Relaxed structures from a DFT study of the etch step (*N)2SiF2 + HF(g) + H2O(g) → (*N)SiF3 + *NH + H2O(g) (HF breaking the Si-N back bond, with H2O as the proton's relay; once the site has reacted with 1 HF; the site also has a dative bond to *NH2) on β-Si3N4(0001) with 6.0 OH and 6.0 NH per nm²

They can include metastable forms, forms that only their symmetry keeps from distorting, and reference structures, such as a clean host or a free molecule. Many lattices were held, and may come from another functional. Learned potentials proposed many of the starting structures, and made any amorphous part.

A slab (3 F, 39 H, 60 N, 9 O and 45 Si atoms), relaxed in r2SCAN+rVV10 with the first 60 atoms held:
156
Lattice="13.1581 0 0 -6.5791 11.3953 0 0 0 25" pbc="T T F"
H 10.907 0.976 6
H 6.859 1.361 6
H 1.971 1.461 6
H 4.328 4.775 6
H 0.28 5.159 6
H 8.55 5.26 6
H -2.251 8.573 6
H 6.859 8.958 6
H 1.971 9.058 6
H 4.546 1.866 6.36
H -0.657 2.727 6.36
H 9.269 3.005 6.359
H -2.033 5.664 6.36
H 5.922 6.525 6.36
H 2.689 6.803 6.359
H 4.546 9.463 6.36
H -0.657 10.323 6.36
H -3.89 10.602 6.359
N 8.772 0 7.197
Si 10.487 0.212 7.197
Si 7.731 1.379 7.197
Si 1.52 2.207 7.197
N -0.203 2.392 7.197
N 4.609 2.426 7.197
N 8.752 2.779 7.197
N 2.193 3.798 7.197
Si 3.908 4.011 7.197
Si 1.152 5.177 7.197
Si 8.099 6.006 7.197
N -1.97 6.225 7.197
N 6.376 6.191 7.197
N 2.173 6.577 7.197
N -4.386 7.597 7.197
Si -2.672 7.809 7.197
Si 7.731 8.975 7.197
Si 1.52 9.804 7.197
N -0.203 9.989 7.197
N 4.609 10.023 7.197
N -4.406 10.375 7.197
N 4.386 0 8.649
N 10.985 1.02 8.649
N 1.97 1.372 8.649
N 6.783 1.406 8.649
Si 5.059 1.591 8.649
Si -1.152 2.42 8.649
Si 9.251 3.586 8.649
N -2.193 3.799 8.649
N 4.406 4.818 8.649
N 0.203 5.205 8.649
N 8.549 5.171 8.649
Si -1.52 5.389 8.649
Si 5.427 6.218 8.649
Si 2.672 7.384 8.649
N 4.386 7.597 8.649
N -2.173 8.617 8.649
N 1.97 8.969 8.649
N 6.782 9.003 8.649
Si 5.059 9.188 8.649
Si -1.152 10.017 8.649
Si -3.908 11.183 8.649
Si 10.494 0.187 10.088
Si 7.746 1.372 10.092
Si 1.514 2.191 10.141
N -0.22 2.404 10.092
N 4.626 2.423 10.096
N 8.767 2.78 10.097
N 2.191 3.787 10.118
Si 3.906 4.001 10.088
Si 1.162 5.172 10.092
Si 8.085 6.013 10.095
N -1.959 6.21 10.101
N 6.361 6.199 10.094
N 2.173 6.584 10.094
N -4.382 7.598 10.115
Si -2.663 7.802 10.102
Si 7.746 8.994 10.097
Si 1.496 9.798 10.096
N -0.225 9.995 10.102
N 4.622 10.006 10.101
N -4.394 10.4 10.11
N 2.204 11.382 10.109
N 6.819 1.372 11.536
Si -1.198 2.42 11.498
N 4.365 4.852 11.512
N 0.217 5.167 11.549
N 8.514 5.169 11.544
N 1.933 8.956 11.542
N 6.795 8.988 11.538
N 11.005 0.99 11.553
N 1.909 1.384 11.616
Si 5.107 1.612 11.56
Si 9.217 3.599 11.563
Si -1.505 5.389 11.562
Si 5.413 6.215 11.551
Si 2.659 7.39 11.555
N -2.166 8.6 11.551
Si 5.088 9.172 11.556
Si -1.181 10.023 11.567
Si -3.923 11.221 11.595
N 4.387 0.03 11.661
N 10.946 3.799 11.659
N 4.376 7.601 11.661
N 4.789 2.605 12.913
N -4.452 10.311 12.943
Si 10.445 0.184 12.976
Si 7.713 1.333 13.019
N -0.195 2.403 12.962
N 8.732 2.716 12.968
Si 3.92 4.051 12.975
Si 1.176 5.118 13.002
Si 8.104 6.005 13.012
N -2.006 6.245 12.966
N 6.403 6.2 12.958
N 2.161 6.519 12.961
Si -2.694 7.83 13.022
Si 7.729 8.933 13.009
Si 1.515 9.79 13.003
N -0.181 10 12.973
N 4.574 10.027 12.968
N 8.771 7.575 13.136
N 2.191 11.364 13.102
N 2.227 3.768 13.16
Si 1.675 2.127 13.257
H -0.394 3.246 13.522
H -0.618 1.697 13.583
H 9.49 2.675 13.647
H -2.483 5.627 13.626
H 2.94 6.433 13.617
H 6.095 6.905 13.63
H 4.081 9.392 13.599
H -0.479 10.709 13.648
H 4.667 2.035 13.741
H -3.911 10.501 13.78
F 2.903 1.218 13.892
H -0.559 5.696 14.206
H 6.031 9.528 14.243
O 6.807 1.15 14.345
O 10.981 1.098 14.251
H 8.368 4.241 14.285
O 0.164 5.047 14.288
O 4.271 4.955 14.311
O 8.625 5.175 14.321
H 1.863 8.026 14.252
O -2.229 8.653 14.345
O 6.74 8.869 14.312
H -1.322 8.99 14.265
O 2.064 8.976 14.312
H 5.215 5.166 14.377
F 1.072 2.028 14.844
H 6.342 1.831 14.871
H 10.766 0.78 15.134
H 3.141 4.02 15.8
H 2.463 2.644 15.956
F 5.505 2.666 16
H 4.523 2.813 16.153
O 3.162 3.209 16.331

A slab (3 F, 39 H, 60 N, 9 O and 45 Si atoms), relaxed in r2SCAN+rVV10 with the first 60 atoms held:
156
Lattice="13.1581 0 0 -6.5791 11.3953 0 0 0 25" pbc="T T F"
H 10.907 0.976 6
H 6.859 1.361 6
H 1.971 1.461 6
H 4.328 4.775 6
H 0.28 5.159 6
H 8.55 5.26 6
H -2.251 8.573 6
H 6.859 8.958 6
H 1.971 9.058 6
H 4.546 1.866 6.36
H -0.657 2.727 6.36
H 9.269 3.005 6.359
H -2.033 5.664 6.36
H 5.922 6.525 6.36
H 2.689 6.803 6.359
H 4.546 9.463 6.36
H -0.657 10.323 6.36
H -3.89 10.602 6.359
N 8.772 0 7.197
Si 10.487 0.212 7.197
Si 7.731 1.379 7.197
Si 1.52 2.207 7.197
N -0.203 2.392 7.197
N 4.609 2.426 7.197
N 8.752 2.779 7.197
N 2.193 3.798 7.197
Si 3.908 4.011 7.197
Si 1.152 5.177 7.197
Si 8.099 6.006 7.197
N -1.97 6.225 7.197
N 6.376 6.191 7.197
N 2.173 6.577 7.197
N -4.386 7.597 7.197
Si -2.672 7.809 7.197
Si 7.731 8.975 7.197
Si 1.52 9.804 7.197
N -0.203 9.989 7.197
N 4.609 10.023 7.197
N -4.406 10.375 7.197
N 4.386 0 8.649
N 10.985 1.02 8.649
N 1.97 1.372 8.649
N 6.783 1.406 8.649
Si 5.059 1.591 8.649
Si -1.152 2.42 8.649
Si 9.251 3.586 8.649
N -2.193 3.799 8.649
N 4.406 4.818 8.649
N 0.203 5.205 8.649
N 8.549 5.171 8.649
Si -1.52 5.389 8.649
Si 5.427 6.218 8.649
Si 2.672 7.384 8.649
N 4.386 7.597 8.649
N -2.173 8.617 8.649
N 1.97 8.969 8.649
N 6.782 9.003 8.649
Si 5.059 9.188 8.649
Si -1.152 10.017 8.649
Si -3.908 11.183 8.649
Si 10.498 0.185 10.089
Si 7.751 1.367 10.091
Si 1.505 2.186 10.14
N -0.219 2.404 10.089
N 4.622 2.423 10.091
N 8.764 2.78 10.092
Si 3.908 4.001 10.096
Si 1.163 5.178 10.091
Si 8.09 6.018 10.099
N -1.945 6.221 10.098
N 6.359 6.189 10.095
N 2.171 6.587 10.097
N -4.382 7.606 10.106
Si -2.665 7.807 10.103
Si 7.741 8.994 10.1
Si 1.497 9.798 10.099
N -0.224 9.989 10.1
N 4.623 10.005 10.099
N -4.4 10.403 10.108
N 2.209 11.377 10.107
N 2.188 3.784 10.165
N 11.005 0.993 11.548
N 6.821 1.334 11.527
Si 5.119 1.589 11.534
Si -1.216 2.428 11.485
N 4.332 4.861 11.528
N 8.552 5.199 11.539
N 6.794 8.997 11.54
N 4.386 0.017 11.642
N 1.907 1.375 11.621
Si 9.215 3.614 11.551
N 10.949 3.814 11.621
N 0.222 5.172 11.556
Si -1.518 5.393 11.558
Si 5.413 6.222 11.554
Si 2.666 7.402 11.554
N -2.159 8.593 11.555
N 1.918 8.956 11.555
Si 5.087 9.182 11.563
Si -1.176 10.015 11.566
Si -3.915 11.2 11.591
N 4.373 7.608 11.652
N -0.207 2.441 12.938
N 4.78 2.571 12.867
N 8.747 2.714 12.907
N 6.416 6.199 12.918
N -4.455 10.313 12.945
Si 10.432 0.213 12.988
Si 7.721 1.371 13.021
Si 4.028 4.048 13.01
Si 1.141 5.17 13.008
Si 8.098 5.995 13.028
N -2.007 6.237 12.975
N 2.191 6.503 12.962
Si -2.699 7.828 13.027
Si 7.721 8.924 13.019
Si 1.513 9.805 13.017
N -0.186 10.015 12.983
N 4.555 10.047 12.953
N 8.774 7.576 13.122
N 2.175 11.378 13.131
Si 1.633 2.007 13.257
N 2.215 3.754 13.364
H -0.39 3.302 13.471
H -0.672 1.771 13.579
H -2.492 5.615 13.625
H 2.951 6.454 13.642
H 4.122 9.412 13.624
H 4.833 2.037 13.726
H -0.503 10.718 13.653
H 9.072 3.12 13.777
H 5.969 6.546 13.76
H -3.909 10.494 13.781
F 2.95 1.253 13.903
H -0.595 5.711 14.213
O 11.022 1.094 14.251
O 0.155 5.088 14.301
O 8.562 5.149 14.331
H 1.818 8.048 14.316
O -2.218 8.647 14.347
O 6.757 8.898 14.334
H -1.312 8.984 14.255
O 2.05 8.988 14.33
H 6.087 9.595 14.303
O 6.811 1.395 14.362
H 2.268 3.818 14.439
O 4.419 4.829 14.367
H 6.662 2.322 14.724
H 5.341 4.499 14.718
H 7.808 4.61 14.729
F 0.966 1.707 14.76
H 10.74 0.855 15.138
F 6.533 3.828 15.141
O 2.444 3.673 16.097
H 3.393 3.806 16.216
H 2.264 2.743 16.281

A slab (3 F, 39 H, 60 N, 9 O and 45 Si atoms), relaxed in r2SCAN+rVV10 with the first 60 atoms held:
156
Lattice="13.1581 0 0 -6.5791 11.3953 0 0 0 25" pbc="T T F"
H 10.907 0.976 6
H 6.859 1.361 6
H 1.971 1.461 6
H 4.328 4.775 6
H 0.28 5.159 6
H 8.55 5.26 6
H -2.251 8.573 6
H 6.859 8.958 6
H 1.971 9.058 6
H 4.546 1.866 6.36
H -0.657 2.727 6.36
H 9.269 3.005 6.359
H -2.033 5.664 6.36
H 5.922 6.525 6.36
H 2.689 6.803 6.359
H 4.546 9.463 6.36
H -0.657 10.323 6.36
H -3.89 10.602 6.359
N 8.772 0 7.197
Si 10.487 0.212 7.197
Si 7.731 1.379 7.197
Si 1.52 2.207 7.197
N -0.203 2.392 7.197
N 4.609 2.426 7.197
N 8.752 2.779 7.197
N 2.193 3.798 7.197
Si 3.908 4.011 7.197
Si 1.152 5.177 7.197
Si 8.099 6.006 7.197
N -1.97 6.225 7.197
N 6.376 6.191 7.197
N 2.173 6.577 7.197
N -4.386 7.597 7.197
Si -2.672 7.809 7.197
Si 7.731 8.975 7.197
Si 1.52 9.804 7.197
N -0.203 9.989 7.197
N 4.609 10.023 7.197
N -4.406 10.375 7.197
N 4.386 0 8.649
N 10.985 1.02 8.649
N 1.97 1.372 8.649
N 6.783 1.406 8.649
Si 5.059 1.591 8.649
Si -1.152 2.42 8.649
Si 9.251 3.586 8.649
N -2.193 3.799 8.649
N 4.406 4.818 8.649
N 0.203 5.205 8.649
N 8.549 5.171 8.649
Si -1.52 5.389 8.649
Si 5.427 6.218 8.649
Si 2.672 7.384 8.649
N 4.386 7.597 8.649
N -2.173 8.617 8.649
N 1.97 8.969 8.649
N 6.782 9.003 8.649
Si 5.059 9.188 8.649
Si -1.152 10.017 8.649
Si -3.908 11.183 8.649
Si 10.502 0.18 10.087
Si 7.757 1.37 10.08
Si 1.518 2.196 10.142
N -0.215 2.398 10.087
N 4.626 2.428 10.076
N 8.769 2.781 10.091
Si 1.167 5.172 10.086
Si 8.074 6.016 10.092
N -1.953 6.216 10.096
N 6.347 6.177 10.104
N 2.163 6.588 10.09
N -4.386 7.604 10.112
Si -2.668 7.805 10.101
Si 7.74 8.997 10.102
Si 1.501 9.803 10.092
N -0.219 10.001 10.096
N 4.626 10 10.104
N -4.4 10.408 10.112
N 2.213 11.383 10.106
N 2.197 3.79 10.167
Si 3.925 4.016 10.151
N 6.829 1.368 11.52
Si 5.117 1.611 11.513
Si -1.201 2.42 11.484
Si 9.223 3.61 11.544
N 0.207 5.137 11.534
N 8.561 5.188 11.523
Si -1.519 5.386 11.549
Si 2.652 7.399 11.547
N -2.154 8.604 11.545
N 1.937 8.973 11.54
N 6.795 8.994 11.543
N 4.392 0.032 11.641
N 11.007 0.988 11.553
N 1.916 1.394 11.631
N 10.948 3.798 11.642
N 4.351 4.809 11.626
Si 5.398 6.178 11.582
Si 5.085 9.154 11.561
Si -1.174 10.027 11.557
Si -3.914 11.215 11.594
N 4.368 7.587 11.655
N -0.2 2.431 12.941
N 4.785 2.559 12.861
N 8.745 2.728 12.944
N 6.473 6.2 12.904
N 2.092 6.559 12.942
N -4.451 10.313 12.939
Si 10.448 0.182 12.978
Si 7.724 1.352 12.997
Si 1.124 5.179 12.988
Si 8.142 6.02 12.993
N -2 6.246 12.958
Si -2.673 7.842 13.021
Si 7.727 8.926 13.017
Si 1.518 9.8 13.004
N -0.177 10.022 12.966
N 4.563 10.021 12.965
N -4.358 7.591 13.137
N 2.185 11.38 13.131
Si 1.644 2.036 13.276
Si 4.077 4.05 13.284
N 2.208 3.778 13.427
H -0.391 3.291 13.475
H -0.652 1.75 13.574
H 4.59 1.918 13.619
H 9.499 2.687 13.627
H -2.506 5.635 13.604
H 2.912 6.414 13.56
H 4.09 9.386 13.61
H -0.494 10.715 13.644
H 6.025 6.55 13.742
H -3.915 10.501 13.78
F 2.919 1.209 13.909
O 4.225 5.539 14.087
O 10.993 1.104 14.246
H -0.634 5.699 14.16
H 1.876 8.03 14.239
H 8.411 4.253 14.252
O 0.106 5.066 14.264
O 8.678 5.184 14.299
O -2.188 8.652 14.344
O 6.766 8.889 14.335
H -1.278 8.977 14.263
O 2.055 8.984 14.315
H 6.053 9.541 14.27
O 6.824 1.298 14.362
H 6.232 2.047 14.515
H 2.125 3.883 14.485
F 0.975 1.791 14.795
F 4.309 3.414 14.968
H 4.314 5.374 15.032
H 10.799 0.773 15.129
H 2.96 3.523 16.228
O 2.134 4.031 16.246
H 1.443 3.396 16.462

A slab (3 F, 39 H, 60 N, 9 O and 45 Si atoms), relaxed in r2SCAN+rVV10 with the first 60 atoms held:
156
Lattice="13.1581 0 0 -6.5791 11.3953 0 0 0 25" pbc="T T F"
H 10.907 0.976 6
H 6.859 1.361 6
H 1.971 1.461 6
H 4.328 4.775 6
H 0.28 5.159 6
H 8.55 5.26 6
H -2.251 8.573 6
H 6.859 8.958 6
H 1.971 9.058 6
H 4.546 1.866 6.36
H -0.657 2.727 6.36
H 9.269 3.005 6.359
H -2.033 5.664 6.36
H 5.922 6.525 6.36
H 2.689 6.803 6.359
H 4.546 9.463 6.36
H -0.657 10.323 6.36
H -3.89 10.602 6.359
N 8.772 0 7.197
Si 10.487 0.212 7.197
Si 7.731 1.379 7.197
Si 1.52 2.207 7.197
N -0.203 2.392 7.197
N 4.609 2.426 7.197
N 8.752 2.779 7.197
N 2.193 3.798 7.197
Si 3.908 4.011 7.197
Si 1.152 5.177 7.197
Si 8.099 6.006 7.197
N -1.97 6.225 7.197
N 6.376 6.191 7.197
N 2.173 6.577 7.197
N -4.386 7.597 7.197
Si -2.672 7.809 7.197
Si 7.731 8.975 7.197
Si 1.52 9.804 7.197
N -0.203 9.989 7.197
N 4.609 10.023 7.197
N -4.406 10.375 7.197
N 4.386 0 8.649
N 10.985 1.02 8.649
N 1.97 1.372 8.649
N 6.783 1.406 8.649
Si 5.059 1.591 8.649
Si -1.152 2.42 8.649
Si 9.251 3.586 8.649
N -2.193 3.799 8.649
N 4.406 4.818 8.649
N 0.203 5.205 8.649
N 8.549 5.171 8.649
Si -1.52 5.389 8.649
Si 5.427 6.218 8.649
Si 2.672 7.384 8.649
N 4.386 7.597 8.649
N -2.173 8.617 8.649
N 1.97 8.969 8.649
N 6.782 9.003 8.649
Si 5.059 9.188 8.649
Si -1.152 10.017 8.649
Si -3.908 11.183 8.649
N 8.79 0 10.119
Si 10.506 0.184 10.098
Si 7.747 1.382 10.088
Si 1.522 2.204 10.121
N -0.22 2.405 10.115
N 4.615 2.419 10.083
N 8.762 2.788 10.091
Si 1.163 5.181 10.087
Si 8.064 6.012 10.095
N -1.968 6.216 10.085
N 6.338 6.168 10.113
N 2.17 6.589 10.089
N 8.769 7.596 10.115
Si -2.672 7.803 10.095
Si 7.738 8.985 10.101
Si 1.51 9.809 10.091
N -0.209 10.001 10.088
N 4.633 10.004 10.111
N -4.377 10.372 10.083
N 2.189 3.793 10.159
Si 3.923 4.011 10.153
N 6.814 1.412 11.532
Si 5.095 1.606 11.53
Si -1.238 2.447 11.501
Si 9.202 3.62 11.546
N 0.191 5.177 11.525
N 8.547 5.196 11.532
Si -1.531 5.404 11.539
Si 2.669 7.409 11.54
N -2.125 8.58 11.538
N 1.945 8.979 11.536
Si -1.153 10.006 11.548
Si -3.866 11.159 11.541
N 4.417 0.014 11.616
N 11.003 1.001 11.571
N 1.932 1.333 11.563
N 10.923 3.821 11.63
N 4.353 4.76 11.641
Si 5.386 6.146 11.604
N 6.819 9.028 11.56
Si 5.101 9.157 11.576
N 4.383 7.582 11.651
N 4.613 2.447 12.92
N 8.737 2.733 12.944
N 6.467 6.208 12.92
N 2.116 6.576 12.936
N -4.258 10.231 12.894
Si 10.45 0.184 12.995
Si 7.72 1.356 13.002
Si 1.124 5.211 12.969
Si 8.133 6.024 13.008
N -2.001 6.243 12.962
Si -2.669 7.84 13.019
Si 7.773 8.954 13.024
Si 1.531 9.799 13.007
N -0.166 10.018 12.961
N 4.549 10.023 12.966
Si 1.297 1.745 13.101
N -0.314 2.58 13.061
N 2.181 11.386 13.145
N -4.352 7.586 13.152
N 2.089 3.753 13.306
Si 3.93 3.983 13.307
F 0.353 0.411 13.416
H -0.363 3.539 13.425
H 2.953 6.38 13.521
H 4.303 1.791 13.631
H 9.484 2.707 13.634
H -2.517 5.63 13.598
H 4.125 9.384 13.639
H -0.478 10.725 13.628
H -0.901 2.03 13.722
H -3.669 10.368 13.709
H 5.997 6.483 13.773
O 4.221 5.46 14.062
H -0.622 5.78 14.156
H 1.915 8.009 14.183
H -1.242 8.964 14.231
O 10.928 1.135 14.277
O 6.783 1.316 14.34
H 6.085 1.99 14.347
H 1.993 3.698 14.329
H 8.373 4.263 14.286
O 0.121 5.149 14.272
O 8.674 5.183 14.308
O -2.151 8.638 14.342
O 2.05 8.968 14.314
O 6.829 8.997 14.348
H 6.205 9.735 14.303
F 2.194 1.476 14.397
F 3.943 3.338 14.99
H 4.311 5.428 15.04
H 10.663 0.831 15.151
H 4.263 4.289 16.515
O 4.526 5.192 16.766
H 3.851 5.509 17.373

A slab (3 F, 39 H, 60 N, 9 O and 45 Si atoms), relaxed in r2SCAN+rVV10 with the first 60 atoms held:
156
Lattice="13.1581 0 0 -6.5791 11.3953 0 0 0 25" pbc="T T F"
H 10.907 0.976 6
H 6.859 1.361 6
H 1.971 1.461 6
H 4.328 4.775 6
H 0.28 5.159 6
H 8.55 5.26 6
H -2.251 8.573 6
H 6.859 8.958 6
H 1.971 9.058 6
H 4.546 1.866 6.36
H -0.657 2.727 6.36
H 9.269 3.005 6.359
H -2.033 5.664 6.36
H 5.922 6.525 6.36
H 2.689 6.803 6.359
H 4.546 9.463 6.36
H -0.657 10.323 6.36
H -3.89 10.602 6.359
N 8.772 0 7.197
Si 10.487 0.212 7.197
Si 7.731 1.379 7.197
Si 1.52 2.207 7.197
N -0.203 2.392 7.197
N 4.609 2.426 7.197
N 8.752 2.779 7.197
N 2.193 3.798 7.197
Si 3.908 4.011 7.197
Si 1.152 5.177 7.197
Si 8.099 6.006 7.197
N -1.97 6.225 7.197
N 6.376 6.191 7.197
N 2.173 6.577 7.197
N -4.386 7.597 7.197
Si -2.672 7.809 7.197
Si 7.731 8.975 7.197
Si 1.52 9.804 7.197
N -0.203 9.989 7.197
N 4.609 10.023 7.197
N -4.406 10.375 7.197
N 4.386 0 8.649
N 10.985 1.02 8.649
N 1.97 1.372 8.649
N 6.783 1.406 8.649
Si 5.059 1.591 8.649
Si -1.152 2.42 8.649
Si 9.251 3.586 8.649
N -2.193 3.799 8.649
N 4.406 4.818 8.649
N 0.203 5.205 8.649
N 8.549 5.171 8.649
Si -1.52 5.389 8.649
Si 5.427 6.218 8.649
Si 2.672 7.384 8.649
N 4.386 7.597 8.649
N -2.173 8.617 8.649
N 1.97 8.969 8.649
N 6.782 9.003 8.649
Si 5.059 9.188 8.649
Si -1.152 10.017 8.649
Si -3.908 11.183 8.649
N 8.784 0.007 10.117
Si 10.499 0.186 10.094
Si 7.745 1.392 10.09
Si 1.512 2.204 10.123
N -0.226 2.405 10.116
N 4.601 2.415 10.084
N 8.769 2.795 10.099
Si 1.163 5.184 10.1
Si 8.067 6.009 10.092
N -1.963 6.216 10.091
N 6.346 6.176 10.105
N 2.174 6.591 10.093
N 8.768 7.592 10.115
Si -2.673 7.801 10.094
Si 7.734 8.973 10.098
Si 1.511 9.815 10.087
N -0.207 10.003 10.084
N 4.63 10.009 10.105
N -4.351 10.336 10.068
N 2.186 3.785 10.161
Si 3.919 4.018 10.161
N 1.865 1.236 11.538
N 6.808 1.429 11.532
Si 5.089 1.625 11.54
Si -1.245 2.441 11.498
N 0.21 5.218 11.549
N 8.567 5.209 11.53
Si 2.674 7.425 11.54
N -2.141 8.601 11.536
N 1.941 8.993 11.534
Si -1.142 10.011 11.543
Si -3.832 11.119 11.508
N 4.426 0.016 11.617
N 10.992 0.999 11.569
Si 9.213 3.631 11.555
N 4.362 4.773 11.638
Si -1.507 5.412 11.553
Si 5.392 6.152 11.592
N 4.389 7.588 11.63
N 6.815 9.059 11.559
Si 5.09 9.161 11.571
N 10.942 3.824 11.658
N 4.591 2.457 12.925
N 8.731 2.75 12.949
N 6.483 6.245 12.893
N -4.318 10.324 12.937
Si 10.428 0.183 12.994
Si 1.094 1.266 13.032
Si 7.709 1.378 13.005
N -0.264 2.441 13.033
Si 1.158 5.264 13.012
Si 8.141 6.055 12.994
N -2.006 6.254 12.966
N 2.141 6.646 12.967
Si -2.658 7.847 13.017
Si 7.753 8.968 13.03
Si 1.522 9.811 13.006
N -0.173 10.025 12.961
N 4.491 10 12.959
N 8.741 0.007 13.145
N -4.342 7.626 13.135
F 0.043 0.097 13.306
N 2.155 3.911 13.299
Si 3.91 4.009 13.332
H -0.073 3.392 13.357
H 2.984 6.417 13.528
H 4.246 1.802 13.622
H -2.523 5.641 13.601
H 4.003 9.36 13.587
H -0.481 10.744 13.618
H -0.934 2.061 13.737
H 9.467 2.738 13.65
H -3.603 10.308 13.662
H 5.99 6.427 13.759
O 4.333 5.446 14.101
H 1.947 3.576 14.238
H -0.652 5.749 14.156
H 1.934 8.03 14.169
H -1.254 8.995 14.237
O 10.909 1.131 14.28
O 6.762 1.337 14.334
H 6.042 1.991 14.311
H 8.344 4.322 14.32
O 0.116 5.157 14.279
O 8.678 5.229 14.307
O -2.171 8.684 14.328
O 2.038 8.994 14.32
H 6.072 9.577 14.286
F 1.904 1.387 14.378
O 6.81 8.954 14.351
F 3.888 3.295 15.003
H 10.539 0.888 15.135
H 4.371 5.397 15.081
H 4.234 4.19 16.476
O 4.536 5.054 16.814
H 3.866 5.343 17.439

A slab (3 F, 39 H, 60 N, 9 O and 45 Si atoms), relaxed in r2SCAN+rVV10 with the first 60 atoms held:
156
Lattice="13.1581 0 0 -6.5791 11.3953 0 0 0 25" pbc="T T F"
H 10.907 0.976 6
H 6.859 1.361 6
H 1.971 1.461 6
H 4.328 4.775 6
H 0.28 5.159 6
H 8.55 5.26 6
H -2.251 8.573 6
H 6.859 8.958 6
H 1.971 9.058 6
H 4.546 1.866 6.36
H -0.657 2.727 6.36
H 9.269 3.005 6.359
H -2.033 5.664 6.36
H 5.922 6.525 6.36
H 2.689 6.803 6.359
H 4.546 9.463 6.36
H -0.657 10.323 6.36
H -3.89 10.602 6.359
N 8.772 0 7.197
Si 10.487 0.212 7.197
Si 7.731 1.379 7.197
Si 1.52 2.207 7.197
N -0.203 2.392 7.197
N 4.609 2.426 7.197
N 8.752 2.779 7.197
N 2.193 3.798 7.197
Si 3.908 4.011 7.197
Si 1.152 5.177 7.197
Si 8.099 6.006 7.197
N -1.97 6.225 7.197
N 6.376 6.191 7.197
N 2.173 6.577 7.197
N -4.386 7.597 7.197
Si -2.672 7.809 7.197
Si 7.731 8.975 7.197
Si 1.52 9.804 7.197
N -0.203 9.989 7.197
N 4.609 10.023 7.197
N -4.406 10.375 7.197
N 4.386 0 8.649
N 10.985 1.02 8.649
N 1.97 1.372 8.649
N 6.783 1.406 8.649
Si 5.059 1.591 8.649
Si -1.152 2.42 8.649
Si 9.251 3.586 8.649
N -2.193 3.799 8.649
N 4.406 4.818 8.649
N 0.203 5.205 8.649
N 8.549 5.171 8.649
Si -1.52 5.389 8.649
Si 5.427 6.218 8.649
Si 2.672 7.384 8.649
N 4.386 7.597 8.649
N -2.173 8.617 8.649
N 1.97 8.969 8.649
N 6.782 9.003 8.649
Si 5.059 9.188 8.649
Si -1.152 10.017 8.649
Si -3.908 11.183 8.649
N -4.338 10.297 10.046
N 8.774 0.024 10.111
Si 10.491 0.199 10.096
Si 7.736 1.411 10.109
Si 1.5 2.184 10.128
N -0.223 2.416 10.099
N 4.6 2.416 10.086
N 8.77 2.808 10.109
Si 3.905 4.003 10.114
Si 1.156 5.19 10.12
Si 8.083 6.002 10.094
N -1.955 6.214 10.104
N 6.355 6.183 10.101
N 2.182 6.592 10.102
N 8.763 7.584 10.109
Si -2.675 7.802 10.105
Si 7.729 8.96 10.094
Si 1.513 9.827 10.085
N -0.205 9.987 10.08
N 4.617 10.015 10.096
N 2.181 3.778 10.182
Si -3.81 11.115 11.447
N 1.844 1.177 11.502
Si 5.071 1.59 11.545
Si -1.196 2.419 11.517
N 8.568 5.217 11.542
Si 2.672 7.459 11.538
N 1.956 9.019 11.532
Si -1.129 9.99 11.547
N 11.009 0.999 11.56
N 6.788 1.468 11.555
Si 9.232 3.633 11.575
N 4.372 4.811 11.581
N 0.228 5.249 11.591
Si -1.503 5.411 11.582
Si 5.413 6.206 11.569
N 4.391 7.607 11.628
N -2.186 8.622 11.553
N 6.802 9.086 11.558
Si 5.071 9.196 11.573
N -2.149 11.383 11.562
N -2.184 3.808 11.689
H 0.659 3.105 12.828
N -0.041 2.342 12.884
N 4.44 2.395 12.896
N 6.448 6.235 12.91
N -0.159 10.03 12.926
Si 10.432 0.226 13.003
Si 1.129 0.875 13.041
Si 7.689 1.398 13.043
N 8.722 2.778 12.971
Si 3.899 3.997 13.039
Si 8.133 6.095 12.991
N -2.027 6.262 12.974
N 2.171 6.673 12.97
Si 7.723 9.01 13.038
Si 1.514 9.855 13.003
N 4.465 10.021 12.954
N -4.47 10.529 12.971
N 8.749 0.041 13.105
Si 1.141 5.332 13.082
N -4.363 7.685 13.092
Si -2.646 7.863 13.06
N 2.185 3.997 13.339
F 13.054 0.037 13.615
H 4.091 1.739 13.59
H 9.486 2.704 13.641
H -2.492 5.645 13.641
H 2.93 6.61 13.645
H 3.979 9.386 13.586
H -0.629 10.45 13.73
H -3.719 10.636 13.721
H -0.562 2.45 13.759
H 5.98 6.394 13.796
H 2.02 3.535 14.232
O 10.883 1.224 14.252
F 1.9 1.411 14.334
H 8.395 4.343 14.253
O 4.561 4.746 14.347
O 8.646 5.28 14.314
H -0.604 5.897 14.282
O 2.049 9.09 14.35
O 6.856 1.312 14.416
O 0.16 5.3 14.379
H 1.744 8.173 14.392
O -2.102 8.553 14.398
O 6.795 8.925 14.365
H 6.074 9.568 14.369
H -2.252 9.513 14.623
F -2.479 11.05 14.644
H 6.046 1.774 14.702
H 10.501 0.985 15.103
H 4.669 4.137 15.091
H 4.302 1.019 15.475
O 4.561 1.934 15.788
H 4.826 1.811 16.705
